HfSnS4 (P21/m); DFT (PBEsol); lowest optical phonon at the zone centre (negative if imaginary): 33.65 cm⁻¹